Computed values

## Pb2STe(001) surface (C2/m), film 21.5 angstroms in thickness
HSE06 results
calculated minimum direct band gap: 0.936 eV

## Ca4BiTe2Br (I4/mmm), (100) surface, 9.4 Å film
HISS+SOC results
calculated minimum direct band gap: 1.744 eV